transition-state theory on HSE06-D3(BJ)//r2SCAN+rVV10 predicts that the reaction Hf-O-H* + ZnEt2 → Hf-O-ZnEt* + C2H6 (next cycle's ligand exchange; following O-H* + HfCl4 → O-HfCl3* + HCl and then O-HfCl3* + H2O → O-HfCl2(OH)* + HCl and then O-HfCl2(OH)* + H2O → O-HfCl(OH)2* + HCl and then O-HfCl(OH)2* + H2O → O-Hf(OH)3* + HCl; the grafted Hf is bonded to one O and one OH of the surface) on α-cristobalite SiO<sub>2</sub>(101) with 4.9 single Si-OH groups per nm² (1.63 nm² cell) (remark: r2SCAN+rVV10 missed its lab check on barriers) has a lg(k/s⁻¹), adsorbed state → TS, at 300 °C of 6.3 and a lg(k/s⁻¹), adsorbed state → TS, at 400 °C of 7.3.